Crystal & Case & Functional & Remark & Result \\
\hline
initially bare β-Si3N4(10-10), after replacing 2 N by 3 O at 3.0 places per nm² & reaction 2 N(surface) + 3 H2O(g) → 3 O(surface) + 2 NH3(g), 1.32 nm² cell & HSE06//r²SCAN+rVV10 & not checked against measurements; a rebuilt layer, which a real surface needn't reach; this coverage is unstable against its neighbours, or a lower structure was missed & mean reaction energy (from zero up to this coverage) -6.12 eV; mean reaction energy (from 2.3 per nm² up to this coverage) -3.68 eV \\
silicon (111) surface, initially bare with a (2×2) adatom and rest-atom structure, with 15.6 × 10¹⁴ H atoms/cm² adsorbed & reaction 1/2 H2(g) → H(surface), 1.53 nm² cell & HSE06//r²SCAN+rVV10 & r2SCAN+rVV10 missed its lab check on metals; a rebuilt layer, which a real surface needn't reach & mean reaction energy (from zero up to this coverage) -0.52 eV; mean reaction energy (from 11.7 per nm² up to this coverage) 0.14 eV \\
H/Al(111) with 10.9 H atoms nm⁻² adsorbed on the originally clean surface & reaction H(g) → H(surface), 0.83 nm² cell & rev-vdW-DF2//r²SCAN+rVV10 & r2SCAN+rVV10 missed its lab check; a rebuilt layer, which a real surface needn't reach & mean reaction energy (from zero up to this coverage) -2.34 eV \\
fluorine-modified amorphous InGaZnO4 (bare starting surface, 1.7 substitutions/nm², each replacing one O with 2 F) & reaction O(surface) + F2(g) → 2 F(surface) + 1/2 O2(g), 1.16 nm² cell & r²SCAN+rVV10 & not checked against measurements; one patch of a glass that a learned potential made & mean reaction energy (from zero up to this coverage) -5.27 eV \\
hydroxylated m-ZrO2(-111) (4.5 bridging OH/nm²) after adsorption of 4.5 HCl/nm² & reaction HCl(g) → HCl(surface, split or whole), 1.33 nm² cell & r²SCAN+rVV10 & not checked against measurements; a rebuilt layer, which a real surface needn't reach & mean reaction energy (from zero up to this coverage) -1.62 eV; mean reaction energy (from 3.0 per nm² up to this coverage) -1.37 eV \\
initially bare Ru(0001), after adsorbing 5.3 Br per nm² & reaction Br(g) → Br(surface), 0.76 nm² cell & RPBE//r²SCAN+rVV10 & r2SCAN+rVV10 missed its lab check & mean reaction energy (from zero up to this coverage) -3.06 eV \\
fluorinated MgO (111) facet (13.1 bridging F/nm² before exchange) that has lost 6.6 O/nm² and gained 2 F for every O lost & reaction O(surface) + 2 HF(g) → 2 F(surface) + H2O(g), 0.92 nm² cell & RPBE//r²SCAN+rVV10 & not checked against measurements; a rebuilt layer, which a real surface needn't reach & mean reaction energy (from zero up to this coverage) -1.77 eV; mean reaction energy (from 4.4 per nm² up to this coverage) -2.00 eV \\
initially bare α-MoO3(010), after replacing 0.8 O per nm² by 2 F each & reaction O(surface) + F2(g) → 2 F(surface) + 1/2 O2(g), 1.29 nm² cell & rev-vdW-DF2//r²SCAN+rVV10 & not checked against measurements; the slab may be too thin & mean reaction energy (from zero up to this coverage) -2.86 eV \\
I/Cu(111) with 9.1 I atoms nm⁻² adsorbed on the originally clean surface & reaction HI(g) → I(surface) + 1/2 H2(g), 0.66 nm² cell & r²SCAN+rVV10 & this method missed its lab check; a rebuilt layer, which a real surface needn't reach & mean reaction energy (from zero up to this coverage) -1.29 eV \\
initially clean AlN(10-10) with 9.7 adsorbed HF molecules per nm² & reaction HF(g) → HF(surface, split or whole), 0.93 nm² cell & RPA@PBEsol//r²SCAN+rVV10 & not checked against measurements; a rebuilt layer, which a real surface needn't reach & mean reaction energy (from zero up to this coverage) -2.64 eV \\
Br-adsorbed NiAl(110) (θ = 8.7 Br/nm², initially adsorbate-free surface) & reaction HBr(g) → Br(surface) + 1/2 H2(g), 0.92 nm² cell & r²SCAN+rVV10 & this method missed its lab check & mean reaction energy (from zero up to this coverage) -1.38 eV \\
hydroxylated α-Al2O3(0001), with 15.3 bridging OH per nm², after adsorbing 1.5 HF per nm² & reaction HF(g) → HF(surface, split or whole), 1.37 nm² cell & rev-vdW-DF2//r²SCAN+rVV10 & not checked against measurements; a rebuilt layer, which a real surface needn't reach & mean reaction energy (from zero up to this coverage) -1.29 eV; mean reaction energy (from 0.7 per nm² up to this coverage) -1.29 eV \\
H-adsorbed InP(110) (θ = 10.9 H/nm², initially adsorbate-free surface) & reaction H(g) → H(surface), 1.47 nm² cell & r²SCAN+rVV10 & this method missed its lab check on metals; a rebuilt layer, which a real surface needn't reach & mean reaction energy (from zero up to this coverage) -2.42 eV \\
O/W(110) with 4.7 O atoms nm⁻² adsorbed on the originally clean surface & reaction H2O(g) → O(surface) + H2(g), 0.85 nm² cell & rev-vdW-DF2//r²SCAN+rVV10 & r2SCAN+rVV10 missed its lab check & mean reaction energy (from zero up to this coverage) -1.93 eV \\
I/Ir(111) with 1.3 I atoms nm⁻² adsorbed on the originally clean surface & reaction HI(g) → I(surface) + 1/2 H2(g), 0.76 nm² cell & rev-vdW-DF2//r²SCAN+rVV10 & r2SCAN+rVV10 missed its lab check & mean reaction energy (from zero up to this coverage) -1.98 eV \\
reconstructed clean β-Ga2O3(010) surface after adsorption of 7.3 H/nm² & reaction H(g) → H(surface), 1.37 nm² cell & rev-vdW-DF2//r²SCAN+rVV10 & not checked against measurements; a rebuilt layer, which a real surface needn't reach & mean reaction energy (from zero up to this coverage) -2.98 eV \\
initially bare GaAs(110), after adsorbing 11.8 Cl per nm² & reaction Cl(g) → Cl(surface), 1.35 nm² cell & RPBE//r²SCAN+rVV10 & r2SCAN+rVV10 missed its lab check on metals; a rebuilt layer, which a real surface needn't reach & mean reaction energy (from zero up to this coverage) -2.54 eV \\
rearranged hexagonal La2O3(0001) surface, hydroxylated with OH groups, with 7.5 Br/nm² substituted one-for-one for OH & reaction OH(surface) + HBr(g) → Br(surface) + H2O(g), 1.20 nm² cell & HSE06//r²SCAN+rVV10 & not checked against measurements; a rebuilt layer, which a real surface needn't reach & mean reaction energy (from zero up to this coverage) -0.94 eV; mean reaction energy (from 5.0 per nm² up to this coverage) -1.07 eV \\
I/Pt(111) with 5.0 I atoms nm⁻² adsorbed on the originally clean surface & reaction HI(g) → I(surface) + 1/2 H2(g), 0.80 nm² cell & RPBE//r²SCAN+rVV10 & r2SCAN+rVV10 missed its lab check; r2SCAN+rVV10's magnetism here may be an artefact & mean reaction energy (from zero up to this coverage) -0.90 eV \\
surface of amorphous HfO2, initially clean, with HBr adsorbed at an areal density of 10.0 nm⁻² & reaction HBr(g) → HBr(surface, split or whole), 1.20 nm² cell & RPBE//r²SCAN+rVV10 & not checked against measurements; a rebuilt layer, which a real surface needn't reach; one patch of a glass that a learned potential made & mean reaction energy (from zero up to this coverage) -0.51 eV; mean reaction energy (from 7.5 per nm² up to this coverage) -0.09 eV \\
Br-substituted anatase TiO2(101), with 2.6 O/nm² of the initially bare surface replaced by 2 Br per O & reaction O(surface) + 2 HBr(g) → 2 Br(surface) + H2O(g), 1.16 nm² cell & RPBE//r²SCAN+rVV10 & not checked against measurements & mean reaction energy (from zero up to this coverage) -0.29 eV; mean reaction energy (from 1.7 per nm² up to this coverage) -0.23 eV \\
F/Mo(110) with 10.7 F atoms nm⁻² adsorbed on the originally clean surface & reaction HF(g) → F(surface) + 1/2 H2(g), 0.84 nm² cell & rev-vdW-DF2//r²SCAN+rVV10 & r2SCAN+rVV10 missed its lab check & mean reaction energy (from zero up to this coverage) -1.31 eV \\
Cl/Pd(110) with 18.7 Cl atoms nm⁻² adsorbed on the originally clean surface & reaction 1/2 Cl2(g) → Cl(surface), 0.86 nm² cell & RPBE//r²SCAN+rVV10 & r2SCAN+rVV10 missed its lab check; a rebuilt layer, which a real surface needn't reach; its electronic state is in doubt; r2SCAN+rVV10's magnetism here may be an artefact & mean reaction energy (from zero up to this coverage) -0.76 eV; mean reaction energy (from 14.0 per nm² up to this coverage) -0.39 eV \\
initially clean NiSi(010) (Pnma setting, b the shortest axis) after adsorption of 0.9 F/nm² & reaction 1/2 F2(g) → F(surface), 1.13 nm² cell & r²SCAN+rVV10 & not checked against measurements; a rebuilt layer, which a real surface needn't reach; the starting surface has a lower form & mean reaction energy (from zero up to this coverage) -4.71 eV \\
initially bare Rh(100), after adsorbing 7.0 O per nm² & reaction 1/2 O2(g) → O(surface), 1.15 nm² cell & RPBE//r²SCAN+rVV10 & r2SCAN+rVV10 missed its lab check & mean reaction energy (from zero up to this coverage) -1.59 eV; mean reaction energy (from 3.5 per nm² up to this coverage) -1.48 eV \\
Si0.5Ge0.5(100)-(2×1) with one H per dimer atom, after substituting I for 1.6 H per nm² & reaction H(surface) + HI(g) → I(surface) + H2(g), 1.23 nm² cell & r²SCAN+rVV10 & this method missed its lab check on metals; one random arrangement of the alloy & mean reaction energy (from zero up to this coverage) -1.00 eV; mean reaction energy (from 0.8 per nm² up to this coverage) -1.00 eV \\
rearranged form of bare C54-TiSi2(001), after adsorbing 0.6 Cl per nm² & reaction 1/2 Cl2(g) → Cl(surface), 1.57 nm² cell & r²SCAN+rVV10 & not checked against measurements; a rebuilt layer, which a real surface needn't reach & mean reaction energy (from zero up to this coverage) -2.92 eV \\
initially bare bixbyite In2O3(111), after replacing 6.8 O per nm² by 2 Cl each & reaction O(surface) + Cl2(g) → 2 Cl(surface) + 1/2 O2(g), 1.78 nm² cell & r²SCAN+rVV10 & not checked against measurements; a rebuilt layer, which a real surface needn't reach & mean reaction energy (from zero up to this coverage) -1.08 eV \\
initially bare (110)-oriented rutile SnO2 after a surface uptake of 2.3 × 10¹⁴ HCl/cm² & reaction HCl(g) → HCl(surface, split or whole), 1.29 nm² cell & HSE06//r²SCAN+rVV10 & not checked against measurements; sensitive to the slab's thickness & mean reaction energy (from zero up to this coverage) -2.15 eV; mean reaction energy (from 1.6 per nm² up to this coverage) -2.03 eV \\
Cl-covered Ge(100) at 1.6 Cl atoms/nm², starting from the clean p(2×2) buckled-dimer surface & reaction 1/2 Cl2(g) → Cl(surface), 1.28 nm² cell & rev-vdW-DF2//r²SCAN+rVV10 & r2SCAN+rVV10 missed its lab check on metals & mean reaction energy (from zero up to this coverage) -2.02 eV \\
TiN(111), with a full layer of O in the places of the next N, after adsorbing 9.7 F per nm² & reaction HF(g) → F(surface) + 1/2 H2(g), 0.93 nm² cell & r²SCAN+rVV10 & not checked against measurements; a rebuilt layer, which a real surface needn't reach & mean reaction energy (from zero up to this coverage) -0.96 eV \\
O-adsorbed RuAl(110) (θ = 12.0 O/nm², initially adsorbate-free surface) & reaction H2O(g) → O(surface) + H2(g), 1.00 nm² cell & RPBE//r²SCAN+rVV10 & r2SCAN+rVV10 missed its lab check; a rebuilt layer, which a real surface needn't reach; r2SCAN+rVV10's magnetism here may be an artefact; this coverage is unstable against its neighbours, or a lower structure was missed & mean reaction energy (from zero up to this coverage) -0.64 eV \\